Calculated properties

Compound; Space group; Method; G-modulus [GPa]; Young's modulus [GPa]; Poisson's ratio σ; Density [g/cc]; B [GPa]; Elastic anisotropy (universal index)
Ni8ZrYB2; P6/mmm, hexagonal; DFT-r2SCAN; 87.0; 226; 0.30; 7.86; 189; 0.04
RuY2GeSi; C2/m, monoclinic; DFT-r2SCAN; 63.4; 158; 0.25; 6.26; 105; 0.25
C16H48Si8; P-1, triclinic; r2SCAN+rVV10; 4.1; 10.5; 0.28; 1.10; 7.8; 1.4
ZnIr2Nb; I4/mmm, tetragonal; DFT-r2SCAN; 101; 270; 0.33; 15.2; 261; 0.95
TiZr2Pb3O9; Cm, monoclinic; DFT-r2SCAN; 48.8; 129; 0.32; 7.80; 119; 1.4
ScY2N3; P-3m1, trigonal; DFT-r2SCAN; 134; 322; 0.20; 5.41; 181; 0.03
Y5Ge2O12; C2/m; DFT-r2SCAN; 75.2; 196; 0.30; 5.38; 166; 0.12
CdYb2Ge2; P4/mbm, tetragonal; DFT-r2SCAN; 39.4; 97.7; 0.24; 8.92; 62.3; 0.87
TiMgSc2O; P4/mmm, tetragonal; DFT-r2SCAN; 62.4; 154; 0.23; 3.50; 95.3; 0.36
CrAl3S6; R3, rhombohedral; DFT-r2SCAN; 51.7; 127; 0.23; 3.06; 78.5; 0.27
antiperovskite AlPr3C; Pm-3m, cubic; DFT-r2SCAN; 44.9; 109; 0.22; 5.60; 64.4; 0.00
Ca7Sr; Fm-3m, cubic; DFT-r2SCAN; 7.9; 20.5; 0.30; 1.71; 16.8; 3.5